{"formula": "Ba₄O₁₂Re₂V", "sg": "R-3m", "xc": "PBE+U", "a-axis length [angstrom]": 5.757, "unit-cell edge length c [angstrom]": 28.09}
{"formula": "In2GaAlO6", "sg": "P-6m2", "case": "+2% uniaxial strain along [0001]", "xc": "HSE06@PBE", "calculated minimum vertical band gap [eV]": 3.405}
{"formula": "IrRu₂", "sg": "P-3m1", "xc": "PBE", "theoretical density [g/cm3]": 15.55, "avg. NN distance rNN [angstrom]": 2.670, "a-axis length [angstrom]": 2.705, "unit-cell edge length c [angstrom]": 6.647, "average distance from the Ir site to its 12 nearest neighbors [angstrom]": 2.723}
{"formula": "ordered FeS₀.₅Se₀.₅", "sg": "P2₁/m", "case": "uniaxial [100] strain of -2%", "xc": "PBE", "remark": "doubtful", "density of states within about 0.2 eV of the Fermi energy [states/eV per atom]": 0.415}
{"formula": "AlB₂N₃", "sg": "Cmcm", "xc": "rev-vdW-DF2", "CBM effective mass [m₀]": 0.59}
{"formula": "C₃Ge₂Pb₅", "sg": "P3m1", "xc": "rev-vdW-DF2", "a-axis length [angstrom]": 3.723, "unit-cell edge length c [angstrom]": 19.52, "theoretical density [g/cm3]": 8.629, "avg. NN distance rNN [angstrom]": 2.486, "minimum distance from Pb to its nearest neighbors [angstrom]": 2.292, "maximum distance from Pb to its first-shell neighbors [angstrom]": 3.015}
{"formula": "Cs₂O₆SSeZn", "sg": "R-3m", "case": "(0001)-plane biaxial strain: +1%", "xc": "PBEsol", "remark": "doubtful", "orientationally averaged effective hole mass (harmonic average) [m₀]": 7.861}
{"formula": "CNTaV", "sg": "P4/mmm", "xc": "PET-OMat-S (machine-learned potential)", "lowest zone-centre optic mode frequency (negative when imaginary) [cm-1]": 81.74}
{"formula": "AlN₆Sc₅", "sg": "C2/m", "xc": "r2SCAN", "remark": "doubtful: it includes the strain energy of another functional's geometry", "formation energy per atom [eV atom⁻¹]": -2.0}
{"formula": "ordered Hf₀.₂₅Ti₀.₇₅O₂", "sg": "C2/m", "xc": "PBEsol", "calculated minimum vertical band gap [eV]": 1.842}
{"formula": "ordered Sn₀.₅Si₀.₅O₂", "sg": "P-3m1", "xc": "r²SCAN+D3(BJ)-ATM+SOC", "calculated minimum vertical band gap [eV]": 2.508}
{"formula": "rutile-type F₂Mg", "case": "starting from orthorhombic Pnnm", "xc": "PBEsol", "calculated E_gap [eV]": 6.6, "measured": "optical gap 11.8 eV (single crystal)"}